First-principles data

NaAc2FeSe6 in Fm-3m was studied in BEEF-vdW, where its formation energy equals -1.01 eV/atom. GeSc2Te4 in I-4 (same cell size and shape as GeIn2Te4) was studied in DFT-HSE06, where its computed bandgap energy equals 0.94 eV. Within DFT-PBEsol, R-niobia in C2/m is found to have an electron effective mass of 0.60 mₑ. As measured, Nb2O5 (α) has an electron mass of 4 m_e (oxygen-deficient, n-type, Seebeck effect). InTe2 in Pa-3 was studied in rVV10, where its average volume per atom equals 36.1 Å3/atom. Within DFT-r2SCAN, PuRu2Si2 in Fmmm (biaxial ε_∥ = +3.6%, (001) plane) (remark: not the ground state) is found to have an average volume per atom of 17.6 Å3/atom. ZrRuFeSi in F-43m was studied in B1WC, where its computed bandgap energy equals 1.49 eV. Within DFT-PBEsol, Pb4CdTe5 in I4/mmm is found to have a median optical excitation energy of 1.851 eV. TaNbVN3 in P3m1 (biaxial ε_∥ = +0.5%, (0001) plane) was studied in DFT-r2SCAN, where its average volume per atom equals 10.2 Å3/atom. Within optB86b-vdW, Ag2CuNTe4 in I-4 is found to have a density of electronic states g(E) within roughly 0.2 eV on either side of the Fermi level of 0.391 states/eV per atom. Au2Pb5 in R-3m was studied in DFT-r2SCAN, where its density of electronic states g(E) within roughly 0.2 eV on either side of the Fermi level equals 0.517 states/eV per atom. Within HSE06+D3, TeSO4 in C2/c is found to have a computed bandgap energy of 3.89 eV. Within DFT-r2SCAN, Ca3Fe2O5F2 in I4/mmm is found to have a formation energy of -2.76 eV/atom. Within DFT-PBEsol, LaMoSbO6 in P312 is found to have a bulk elastic modulus of 120 GPa. Within DFT-HSE06, a sheet of Ge2Bi2Se5 (-0.5% biaxial strain in its plane) is found to have an electron affinity of 4.72 eV. Within DFT-PBEsol, Cu2V2Se3S3 in Pm is found to have an average volume per atom of 17.6 Å3/atom. Ag2HgGeSOTe2 in P1 (biaxial ε_∥ = -0.5%, (001) plane) was studied in DFT-r2SCAN (remark: doubtful: it relaxed to a cell whose proportions differ from the given one's by over 8%), where its energy relative to the unstrained structure equals 0.180 meV per atom and its mean biaxial stress (tension positive) equals -0.184 GPa. Within DFT-PBEsol, La4CoBiSb in Amm2 (+3% [100] uniaxial strain) is found to have a density of electronic states g(E) within roughly 0.2 eV on either side of the Fermi level of 0.752 states/eV per atom, an energy relative to the unstrained structure of 7.648 meV per atom and a σ (uniaxial, tension positive) of 2.703 GPa. Within DFT-PBEsol, Hf2Zr2RuRh3 in P1 is found to have an average volume per atom of 17.3 Å3/atom. Ba7Y3O2 in Cmmm was studied in DFT-PBEsol, where its crystal density equals 4.935 g/cm³, its mean nearest-neighbour (NN) spacing equals 2.948 Å, its length of lattice vector a equals 5.436 Å, its unit-cell parameter b equals 27.98 Å, its unit-cell parameter c equals 5.577 Å and its average of the 12 shortest interatomic distances from the Y site equals 3.915 Å. Ni3In2 in P-3m1 was studied in DFT-PBEsol, where its density of electronic states g(E) within roughly 0.2 eV on either side of the Fermi level equals 0.821 states/eV per atom. Fe13Ge3 in Pm-3m (-0.75% biaxial strain in the (001) plane) was studied in DFT-r2SCAN (remark: doubtful), where its energy relative to the unstrained structure equals -0.032 meV per atom and its mean biaxial stress (tension positive) equals 0.003 GPa. Within AM05, Ti4InAs3 in P63/mmc is found to have a computed bandgap energy of 0.00 eV. Within revTPSS, ScCu4Sn in F-43m is found to have a density of electronic states g(E) within roughly 0.2 eV on either side of the Fermi level of 0.671 states/eV per atom. YSc2GaN4 in Pmmm was studied in DFT-PBEsol, where its polycrystalline transverse sound velocity equals 4.610 km s⁻¹ and its elastic Debye temperature θ_D equals 673.5 K.